First-principles data

formula	symmetry	theory	energy of formation [eV/atom]
Ca2ZnTe	Fm-3m	r²SCAN+rVV10	-0.66